DFT results

formula; space group; case; functional; remark; result
polar orthorhombic (Pca21) Hf0.75Zr0.25O2 with La on 6.25% of the cation sites and compensating vacancies on 1.56% of the O sites; -; stress-free, one quasi-random Hf23Zr7La2O63 cell, lowest unconstrained path found for polarization reversal in 32 formula units; r2SCAN+rVV10; not checked against measurements; switching barrier 41.2 meV per formula unit
wurtzite gallium nitride; -; lithium dopant on a gallium site complexed with a fluorine dopant on a nitrogen site, charge 0, atom: F with 3 Ga at 2.11 to 2.16 Å and 1 Li at 2.23 Å, part of the defect; PBEsol ΔSCF on r2SCAN geometries; such values missed their lab check, which had only other elements; core-level F 1s binding-energy shift (relative to F on N's site at charge +2) -0.75 eV
amorphous In-Ga-Zn oxide (In:Ga:Zn = 2:3:1); -; "O atom (bonded to 1 In and 2 Ga; 3.63 Å from the defect) at interstitial H (charge -1; as a hydroxyl; nearest metals In at 2.6 Å, In at 2.7 Å, In at 2.7 Å, In at 2.8 Å and In at 2.9 Å)"; LAK on r2SCAN geometries; "such values missed their lab check; a learned potential made the glass; it may ionize in a larger cell; metals trap two of the electrons, and in HSE06 such forms are almost never as stable as charge +1; includes a lasting rearrangement of the glass"; quadrupole coupling C_Q of ¹⁷O 4.72 MHz
non-crystalline Ga-Zn oxide of metal composition Ga:Zn = 1:2; -; "O atom (bonded to 1 Ga and 2 Zn; 3.32 Å from the defect) at an O vacancy with one H 3.9 Å away (charge -1; as H on metal; the missing O was bonded to 4 Zn; the metals nearest to the vacant site are Zn at 1.6 Å, Zn at 1.8 Å, Zn at 1.9 Å, Zn at 2.1 Å and Zn at 2.9 Å)"; LAK on r2SCAN geometries; "such values missed their lab check; a learned potential made the glass; it may ionize in a larger cell; metals trap two of the electrons, and in HSE06 such forms are almost never as stable as charge +1"; quadrupole coupling C_Q of ¹⁷O 5.14 MHz
hydroxylated wurtzite ZnO(10-10), with 3.0 terminal OH, 3.0 bridging OH and 3.0 H2O per nm²; -; "N atom (in C4H13N2Si; bonded to 2 C and Si; accepting an H bond from O) of the adsorbed product of the step O-H* + SiH(NMe2)3 → O-SiH(NMe2)2* + HNMe2, coverage 0.75 per nm²"; HSE06 ΔSCF on r2SCAN+rVV10 geometries; "its lab check passed, but had no case like this; the product may have lower forms"; core-level N 1s binding energy (from the vacuum level of the adsorbate-free surface, calibrated to one measured line) 403.70 eV
tetragonal copper dialuminide; I4/mcm; Ru_Cu-C_i pair, θ phase, 96-atom host supercell; RPBE on rescaled r2SCAN geometries; not checked against measurements; binding energy (of the most stable configuration found, positive if they attract) 0.127 eV
reactant complex of the gas-phase insertion ScCp2Cl + SiH2 → Sc(SiH2Cl)Cp2; -; spin-zero state; PW6B95-D3(BJ)//ωB97X-D3(BJ); not checked against measurements; enthalpy at 298 K relative to the separated reactants -113.0 kJ/mol
atomic N adsorbed on Ir(111) precovered with 3.1 acac per nm²; -; 1.61 nm² cell, acac: acetylacetonate; optB88-vdW//rev-vdW-DF2; "the same calculation in rev-vdW-DF2 missed its lab check on clean surfaces; the layer rearranges into a lower form than its reference; the search may have missed a lower arrangement of the layer; the clean surface's cell may differ in width"; change in adsorption energy from the clean surface (positive if weaker) 0.24 eV
zircon-type hafnium silicate; -; hydrogen interstitial complexed with a fluorine dopant on an oxygen site, charge -1, spin 1/2, about C1 symmetry, nucleus: F with 1 Si at 1.98 Å, 1 H at 2.03 Å and 2 Hf at 2.25 to 2.26 Å, part of the defect, 2.26 Å from the atom with the most spin; PBEsol on HSE06 geometries; "this charge is never the stable one; in a test radical the isotropic part was over 25% off the all-electron value"; "isotropic ¹⁹F hyperfine coupling a 6.44 MHz; axial ¹⁹F hyperfine coupling b (A∥ = a + 2b) 21.7 MHz"
non-crystalline In-Zn oxide of metal composition In:Zn = 1:5; -; "Zn atom (bonded to 3 O and 1 H; to 4 O without the defect; 1.74 Å from the defect) at interstitial H (charge -1; as H on metal; nearest metals Zn at 1.7 Å, Zn at 1.7 Å, Zn at 1.7 Å, Zn at 3.3 Å and Zn at 3.4 Å)"; r2SCAN meta-GGA; "not checked against measurements; a learned potential made the glass; usually not the lowest form at this charge; without the cell's charged background, about 0.2 eV higher per unit of positive charge; with the core hole its sign may differ"; "initial-state Zn 1s binding-energy shift (relative to its element's mean in the defect-free film) 0.77 eV; initial-state Zn 1s binding-energy shift (relative to the same atom without the defect) 0.66 eV"
Ni(CH3NC(CH3)NCH2) adsorbed on Al-terminated NiAl(100); -; -; rev-vdW-DF2; -; "shortest bond from adsorbate Ni to surface Al 2.35 Å; shortest bond from adsorbate Ni to surface Ni 2.74 Å; shortest bond from adsorbate C to surface Al 2.06 Å; shortest bond from adsorbate N to surface Al 1.97 Å; longest C-N bond length within the adsorbate 1.48 Å; C-C bond length within the adsorbate 1.51 Å"
the reaction (CH3)3CNH2* → CH3C(CH2)(CH3)NH2* + H* on Rh(111) precovered with 9.9 F per nm²; -; 1.01 nm² cell; rev-vdW-DF2; -; "C-H distance in the transition state (breaking bond) 1.64 Å; magnitude of the transition state's imaginary frequency (rigid slab) 831 cm-1; net Bader charge on the adsorbate in the transition state 0.54 e; zero-point correction to the forward barrier -0.18 eV"
Si-rich a-SiN:H with 13 at.% H (Si52N56H16 model); -; one HF molecule, most stable location in one simulation box, center-to-nearest-atom distance in undisturbed glass: 2.06 Å, shortest contact: H···N 1.54 Å; rev-vdW-DF2 on r2SCAN+rVV10 geometries; "not checked against measurements; the glass is a bond-switching model; for the intact gas, which may also react with the glass"; solution energy (from the free gas, negative if bound) -0.26 eV
OsAl; Pm-3m; Ir migration by the vacancy mechanism, on Al's site, paired with a vacancy of Al; r2SCAN meta-GGA; in the lowest pair an atom of Os has filled the Al vacancy and left its own site empty; "Bader charge of Ir (in the lowest state) -0.50 e; magnetic moment of Ir (in the lowest state) 0 μB; relaxation volume (in the lowest state) -0.5 Å³; shortest Ir-Os distance (in the lowest state) 2.57 Å; shortest Ir-Al distance (in the lowest state) 2.81 Å"
monolayer HfS2 on a polar monolayer of CuGaP2Se6; -; √3×√3 on 1×1 cells, rotated by 30°, the polar layer strained to fit, the polar layer's dipole towards HfS2, which lies on its side with the Cu; rev-vdW-DF2 with spin-orbit coupling; not checked against measurements; "valence band offset (HfS2's edge minus the polar layer's) -0.944 eV; valence band edge of HfS2 relative to the vacuum below the polar layer -6.612 eV; conduction band offset (HfS2's edge minus the polar layer's) -0.679 eV; conduction band edge of HfS2 relative to the vacuum below the polar layer -5.499 eV"
aqueous cleavage of the Si-H bond of Si(OH)-H on an edge of a ten-atom cage cut from silicon and capped with H, as on a (100) face (a cluster model of silicon) by HF with H3O⁺; -; associative reaction path, 1 M etchant as a preformed complex, 3 added explicit waters; LC-ωPBE-D3(BJ)/SMD//B3LYP-D4; this method missed its lab check; "Gibbs energy of the reactant complex relative to the separated reactants (25 °C) 17.5 kJ/mol; Gibbs energy of the first transition state relative to the separated reactants (Si-F forms and H transfer, 25 °C) 35.6 kJ/mol; Gibbs energy of the intermediate relative to the separated reactants (adduct, 25 °C) 41.4 kJ/mol; Gibbs energy of the second transition state relative to the separated reactants (Si-H breaks and 2 H transfers, 25 °C) 75.7 kJ/mol; Gibbs energy of the product complex relative to the separated reactants (25 °C) -66.4 kJ/mol"
α-quartz SiO2; P3221; B on Si's site next to interstitial Li, charge -1, spin 1/2, about C1 symmetry, nucleus: O with 2 Si at 1.60 to 1.70 Å, 1.7 Å from the atom with the most spin; DD-PBE0 on HSE06 geometries; this charge is never the stable one; "isotropic ¹⁷O hyperfine coupling a -133 MHz; axial ¹⁷O hyperfine coupling b (A∥ = a + 2b) -20.9 MHz; quadrupole coupling eQVzz/h of ¹⁷O -4.57 MHz; net spin on the atom (in its Voronoi cell) 0.145 electrons"
clean TiN(100); -; ordered monolayer of the phosphonic acid C11H26NO3P (R-PO(OH)2 → RPO3H* + ½ H2, R = 11-aminoundecyl), 4.48 molecules/nm², 2 per cell; optB88-vdW on rev-vdW-DF2 geometries; not checked against measurements; reaction energy per molecule (from the uncoated surface and the gas, negative if favourable) -4.66 eV
amorphous In-Ga-Zn-O (In:Ga:Zn = 5:1:3); -; O atom (bonded to 3 In and 1 Zn at 2.04 to 2.50 Å), non-defective cell, melt-quench realization 5; HSE06 on r2SCAN geometries; "such values missed their lab check; a learned potential made the glass"; quadrupole coupling C_Q of ¹⁷O 3.89 MHz
an extra Ar atom in amorphous Ti35Al15N50; -; in one cell, at the highest saddle of the easiest endless path, with nearby atoms Ti 2.20, Al 2.32, Ti 2.33, N 2.41 Å away; r2SCAN meta-GGA; a learned potential made the glass; "Bader charge of Ar -0.15 e; rough partial volume of Ar 33.9 Å³; change in the cell's magnetic moment on adding Ar -0.58 μB; largest displacement of a host atom (one of N) 1.96 Å"
an O vacancy near the interface of orthorhombic Hf0.5Zr0.5O2(100) on amorphous Al2O3; -; 2.3 Å into the amorphous Al2O3 from interface 1, at a site bonded to 3 Al; r2SCAN meta-GGA; "one site in one model; a metastable level in HSE06; a lower structure may be missing; the same calculation in HSE06 missed its lab check"; transition level above valence band of orthorhombic Hf0.5Zr0.5O2 (+2/+1) 3.68 eV
one carbon atom introduced into the amorphous Ru70Ta30 structure; -; in one cell, at the most stable site, with nearby atoms Ru 2.05, Ru 2.11, Ru 2.13, Ru 2.16, Ta 2.35, Ru 2.36, Ta 2.49 Å away, without zero-point energy; r2SCAN meta-GGA; "not checked against measurements; a learned potential made the glass"; solution energy at the most stable site (per atom, from diamond) -0.43 eV
fluorinated m-ZrO2(-111) slab with F coverage of 18.0 nm⁻²; -; recoil ejection of F from the surface, 1.33 nm² cell at 0 K, topmost F with 1 F-Zr bond to the surface, kick at 25° from the outward normal and a random open azimuth; r2SCAN molecular dynamics; "not checked against measurements; a weaker kick sends it skimming sideways, and might free it in the end; from the kinematics of one elastic head-on hit from behind, so not a sputtering threshold"; "minimum He ion energy to give the threshold recoil 14.6 eV; minimum Ne ion energy to give the threshold recoil 8.38 eV; minimum Ar ion energy to give the threshold recoil 9.59 eV; minimum Kr ion energy to give the threshold recoil 13.9 eV; minimum Xe ion energy to give the threshold recoil 19.0 eV; minimum electron energy to give the threshold recoil 68.0 keV"
CH2CCH2* on Si-terminated IrSi(011) (b < a < c) at a preadsorbed Si coverage of 15.3 nm⁻²; -; 1.57 nm² of surface per periodic cell; rev-vdW-DF2; "this method missed its lab check on clean surfaces; the surface itself rearranges; the layer is metastable"; "adsorption energy (negative if bound) -2.47 eV; change in adsorption energy from the clean surface (positive if weaker) -0.57 eV"